Relaxed structures from a DFT study of Ge on C's site next to O on C's site in C (Fd-3m)

They can include metastable forms, forms that only their symmetry keeps from distorting, and reference structures, such as a clean host or a free molecule. Many lattices were held, and may come from another functional. Learned potentials proposed many of the starting structures, and made any amorphous part.

A supercell with the defect (94 C, 1 Ge and 1 O atoms), relaxed in r2SCAN:
96
Lattice="-7.1196 3.5598 3.5598 -7.1196 -5.3397 1.7799 0 1.7799 8.8994" pbc="T T T"
C -4.003 -2.222 1.341
C -2.201 -0.468 1.312
C -6.673 -4.888 2.232
C -4.899 -3.1 2.249
C -3.123 -1.331 2.217
C -1.338 0.445 2.223
C -5.051 0.321 2.33
C -7.566 -4.01 3.123
C -5.79 -2.237 3.134
C -4.024 -0.459 3.123
C -7.56 -0.442 3.121
C -5.817 1.325 3.145
C -2.217 1.354 3.117
C -6.675 -3.13 4.025
C -8.442 -1.317 4.009
C -4.9 -1.342 4.01
C -6.697 0.451 4.026
C -3.123 0.457 3.993
C -8.429 2.21 3.997
C -4.897 2.23 4.008
C -10.187 -3.017 4.057
C -11.118 -2.184 4.92
C -7.559 -2.226 4.901
C -4.003 -2.202 4.876
C -9.342 -0.436 4.902
C -5.786 -0.447 4.886
C -2.22 -0.435 4.879
C -7.568 1.329 4.902
C -4.006 1.337 4.888
C -5.786 3.114 4.899
C -8.438 -3.121 5.797
C -10.239 -1.315 5.808
C -6.684 -1.324 5.782
C -3.107 -1.323 5.765
C -4.9 0.428 5.761
C -1.321 0.445 5.775
C -8.466 0.452 5.791
C -6.677 2.217 5.785
C -3.118 2.222 5.786
C -3.995 -0.456 6.646
C -5.784 1.295 6.641
C -7.533 -4.012 6.69
C -9.345 -2.224 6.683
C -5.785 -2.189 6.666
C -11.126 -0.437 6.691
C -7.579 -0.443 6.674
C -9.352 1.34 6.672
C -2.213 1.327 6.657
C -7.555 3.112 6.684
C -3.103 0.402 7.524
C -4.913 2.143 7.534
C -6.7 -3.048 7.567
C -12.017 -1.341 7.577
C -8.479 -1.323 7.57
C -4.892 -1.315 7.56
C -6.69 0.431 7.556
C -10.248 0.455 7.566
C -8.462 2.22 7.562
C -6.629 3.96 7.612
C -7.577 -2.194 8.444
C -3.978 1.254 8.386
C -5.802 2.902 8.434
C -11.145 -2.244 8.465
C -12.887 -0.461 8.481
C -9.375 -0.442 8.462
C -5.791 -0.445 8.452
C -7.599 1.297 8.452
C -3.012 2.09 9.192
C -8.436 -3.107 9.313
C -8.479 0.431 9.344
C -4.899 0.421 9.345
C -12.007 0.503 9.315
C -6.707 2.148 9.329
C -10.27 -1.342 9.363
C -6.688 -1.322 9.352
Ge -4.194 3.102 10.044
C -9.32 -2.248 10.199
C -7.592 -0.464 10.241
C -11.07 -0.251 10.203
C -9.309 1.376 10.225
C -7.54 3.113 10.212
C -5.787 -2.182 10.27
C -5.851 1.256 10.26
C -8.466 -1.348 11.128
C -6.713 0.398 11.137
C -10.179 0.535 11.123
C -8.426 2.241 11.119
C -6.647 4.014 11.096
O -11.961 -0.743 11.179
C -9.322 -0.409 12.022
C -11.106 1.388 12.026
C -9.321 3.112 12.002
C -7.545 4.906 11.999
C -12.929 -0.241 12.067
C -10.222 2.245 12.911
C -12.015 0.537 12.962

A supercell with the defect (94 C, 1 Ge and 1 O atoms), relaxed in HSE06:
96
Lattice="-7.1196 3.5598 3.5598 -7.1196 -5.3397 1.7799 0 1.7799 8.8994" pbc="T T T"
C -4.003 -2.222 1.341
C -2.2 -0.468 1.312
C -6.672 -4.888 2.231
C -4.899 -3.1 2.249
C -3.122 -1.331 2.217
C -1.338 0.445 2.223
C -5.053 0.32 2.331
C -7.566 -4.01 3.123
C -5.791 -2.237 3.134
C -4.024 -0.459 3.124
C -7.56 -0.442 3.121
C -5.818 1.326 3.146
C -2.217 1.354 3.118
C -6.675 -3.13 4.025
C -8.442 -1.317 4.009
C -4.9 -1.342 4.01
C -6.697 0.451 4.026
C -3.123 0.457 3.993
C -8.428 2.211 3.996
C -4.897 2.23 4.008
C -10.185 -3.016 4.058
C -11.118 -2.183 4.921
C -7.559 -2.226 4.901
C -4.003 -2.202 4.877
C -9.342 -0.436 4.902
C -5.787 -0.447 4.886
C -2.22 -0.435 4.879
C -7.568 1.329 4.902
C -4.006 1.337 4.888
C -5.786 3.114 4.899
C -8.438 -3.121 5.798
C -10.239 -1.314 5.808
C -6.684 -1.324 5.782
C -3.107 -1.324 5.765
C -4.899 0.428 5.761
C -1.321 0.445 5.774
C -8.466 0.453 5.791
C -6.677 2.217 5.784
C -3.118 2.222 5.786
C -3.995 -0.456 6.646
C -5.785 1.295 6.641
C -7.533 -4.012 6.689
C -9.345 -2.224 6.682
C -5.785 -2.189 6.666
C -11.126 -0.437 6.692
C -7.579 -0.443 6.674
C -9.352 1.34 6.673
C -2.213 1.327 6.657
C -7.556 3.112 6.684
C -3.102 0.401 7.524
C -4.912 2.142 7.532
C -6.699 -3.049 7.565
C -12.017 -1.341 7.577
C -8.479 -1.323 7.57
C -4.892 -1.315 7.56
C -6.69 0.431 7.556
C -10.248 0.455 7.567
C -8.462 2.22 7.562
C -6.63 3.96 7.611
C -7.576 -2.194 8.444
C -3.979 1.254 8.386
C -5.803 2.903 8.434
C -11.145 -2.244 8.465
C -12.888 -0.461 8.481
C -9.376 -0.442 8.463
C -5.791 -0.445 8.452
C -7.599 1.296 8.452
C -3.011 2.089 9.19
C -8.436 -3.108 9.312
C -8.479 0.43 9.344
C -4.899 0.422 9.345
C -12.008 0.503 9.315
C -6.708 2.147 9.33
C -10.27 -1.341 9.364
C -6.687 -1.323 9.351
Ge -4.196 3.101 10.043
C -9.32 -2.247 10.198
C -7.592 -0.464 10.241
C -11.074 -0.252 10.207
C -9.309 1.376 10.225
C -7.54 3.113 10.212
C -5.787 -2.182 10.27
C -5.852 1.256 10.259
C -8.466 -1.348 11.128
C -6.713 0.397 11.137
C -10.178 0.536 11.123
C -8.426 2.241 11.119
C -6.646 4.014 11.095
O -11.955 -0.739 11.185
C -9.322 -0.408 12.022
C -11.107 1.388 12.026
C -9.321 3.112 12.003
C -7.545 4.906 11.998
C -12.925 -0.243 12.063
C -10.222 2.246 12.912
C -12.014 0.538 12.962

A supercell with the defect (94 C, 1 Ge and 1 O atoms), relaxed in PBEsol:
96
Lattice="-7.1196 3.5598 3.5598 -7.1196 -5.3397 1.7799 0 1.7799 8.8994" pbc="T T T"
C -4.003 -2.221 1.341
C -2.199 -0.469 1.313
C -6.672 -4.888 2.231
C -4.898 -3.1 2.249
C -3.122 -1.331 2.218
C -1.338 0.445 2.223
C -5.053 0.317 2.335
C -7.566 -4.01 3.123
C -5.791 -2.237 3.134
C -4.022 -0.459 3.124
C -7.56 -0.441 3.121
C -5.817 1.327 3.146
C -2.217 1.354 3.117
C -6.675 -3.13 4.025
C -8.442 -1.317 4.01
C -4.901 -1.342 4.01
C -6.697 0.451 4.026
C -3.122 0.457 3.993
C -8.426 2.21 3.996
C -4.897 2.23 4.008
C -10.184 -3.013 4.06
C -11.118 -2.183 4.921
C -7.559 -2.226 4.901
C -4.002 -2.201 4.876
C -9.342 -0.436 4.902
C -5.787 -0.447 4.886
C -2.219 -0.435 4.879
C -7.567 1.329 4.903
C -4.006 1.337 4.888
C -5.785 3.115 4.899
C -8.438 -3.121 5.798
C -10.239 -1.314 5.808
C -6.684 -1.324 5.782
C -3.107 -1.324 5.765
C -4.899 0.428 5.761
C -1.321 0.445 5.775
C -8.466 0.453 5.791
C -6.677 2.218 5.785
C -3.118 2.222 5.787
C -3.995 -0.456 6.645
C -5.785 1.295 6.641
C -7.533 -4.011 6.689
C -9.346 -2.224 6.683
C -5.785 -2.189 6.666
C -11.126 -0.437 6.692
C -7.579 -0.443 6.675
C -9.352 1.34 6.673
C -2.213 1.327 6.657
C -7.556 3.112 6.683
C -3.102 0.401 7.524
C -4.911 2.144 7.534
C -6.701 -3.047 7.565
C -12.017 -1.341 7.577
C -8.48 -1.322 7.571
C -4.892 -1.315 7.56
C -6.69 0.431 7.557
C -10.248 0.455 7.567
C -8.462 2.221 7.562
C -6.63 3.96 7.611
C -7.578 -2.192 8.444
C -3.979 1.254 8.387
C -5.811 2.902 8.426
C -11.144 -2.244 8.465
C -12.887 -0.461 8.481
C -9.377 -0.442 8.463
C -5.791 -0.444 8.452
C -7.6 1.296 8.452
C -3.008 2.086 9.191
C -8.436 -3.108 9.312
C -8.48 0.43 9.345
C -4.899 0.423 9.345
C -12.008 0.504 9.313
C -6.707 2.149 9.331
C -10.271 -1.342 9.365
C -6.688 -1.322 9.351
Ge -4.189 3.1 10.05
C -9.32 -2.247 10.199
C -7.593 -0.464 10.241
C -11.071 -0.252 10.204
C -9.309 1.376 10.225
C -7.539 3.114 10.213
C -5.787 -2.182 10.27
C -5.851 1.256 10.259
C -8.467 -1.348 11.128
C -6.714 0.397 11.138
C -10.179 0.534 11.125
C -8.425 2.241 11.119
C -6.644 4.014 11.094
O -11.974 -0.749 11.165
C -9.322 -0.408 12.022
C -11.106 1.387 12.026
C -9.321 3.112 12.003
C -7.544 4.906 11.998
C -12.929 -0.241 12.065
C -10.221 2.246 12.912
C -12.013 0.536 12.961

A supercell with the defect (94 C, 1 Ge and 1 O atoms), relaxed in RPBE:
96
Lattice="-7.1196 3.5598 3.5598 -7.1196 -5.3397 1.7799 0 1.7799 8.8994" pbc="T T T"
C -4.003 -2.222 1.341
C -2.199 -0.469 1.314
C -6.672 -4.888 2.232
C -4.898 -3.1 2.249
C -3.122 -1.331 2.218
C -1.338 0.445 2.223
C -5.053 0.317 2.335
C -7.567 -4.01 3.124
C -5.791 -2.237 3.134
C -4.022 -0.459 3.124
C -7.56 -0.442 3.121
C -5.817 1.327 3.146
C -2.217 1.354 3.117
C -6.675 -3.13 4.025
C -8.442 -1.317 4.01
C -4.901 -1.342 4.01
C -6.697 0.451 4.026
C -3.122 0.457 3.993
C -8.427 2.21 3.996
C -4.897 2.23 4.008
C -10.185 -3.015 4.059
C -11.118 -2.183 4.921
C -7.559 -2.226 4.901
C -4.002 -2.201 4.875
C -9.342 -0.436 4.902
C -5.787 -0.447 4.886
C -2.219 -0.435 4.879
C -7.567 1.329 4.903
C -4.006 1.337 4.888
C -5.785 3.115 4.899
C -8.438 -3.121 5.798
C -10.239 -1.314 5.808
C -6.684 -1.324 5.782
C -3.107 -1.324 5.765
C -4.899 0.428 5.761
C -1.321 0.445 5.775
C -8.466 0.453 5.791
C -6.676 2.218 5.785
C -3.117 2.222 5.787
C -3.995 -0.456 6.645
C -5.785 1.295 6.641
C -7.533 -4.011 6.689
C -9.346 -2.224 6.683
C -5.785 -2.189 6.666
C -11.126 -0.437 6.692
C -7.579 -0.442 6.675
C -9.352 1.34 6.673
C -2.213 1.327 6.657
C -7.555 3.112 6.684
C -3.102 0.401 7.524
C -4.911 2.144 7.534
C -6.702 -3.046 7.566
C -12.017 -1.341 7.577
C -8.48 -1.322 7.57
C -4.892 -1.316 7.56
C -6.69 0.432 7.557
C -10.248 0.455 7.566
C -8.462 2.221 7.562
C -6.629 3.96 7.611
C -7.578 -2.192 8.444
C -3.979 1.254 8.387
C -5.808 2.902 8.429
C -11.144 -2.243 8.466
C -12.887 -0.461 8.481
C -9.376 -0.442 8.462
C -5.791 -0.444 8.452
C -7.599 1.296 8.452
C -3.007 2.086 9.191
C -8.436 -3.108 9.312
C -8.479 0.43 9.344
C -4.899 0.422 9.345
C -12.007 0.504 9.312
C -6.707 2.149 9.331
C -10.27 -1.341 9.364
C -6.688 -1.322 9.351
Ge -4.192 3.098 10.046
C -9.32 -2.247 10.199
C -7.593 -0.464 10.241
C -11.067 -0.25 10.2
C -9.309 1.376 10.225
C -7.538 3.114 10.212
C -5.787 -2.182 10.27
C -5.851 1.256 10.26
C -8.467 -1.348 11.128
C -6.714 0.397 11.138
C -10.179 0.534 11.125
C -8.425 2.241 11.119
C -6.645 4.014 11.095
O -11.977 -0.749 11.163
C -9.322 -0.408 12.022
C -11.106 1.387 12.026
C -9.321 3.112 12.003
C -7.545 4.906 11.999
C -12.932 -0.24 12.069
C -10.221 2.246 12.912
C -12.013 0.536 12.962
